DFT results

compound, symmetry, theory, density of states within about 0.2 eV of the Fermi level [states/eV per atom]
B1 In1 Sb2, "P-4m2, No. 115", HSE12s, 0.032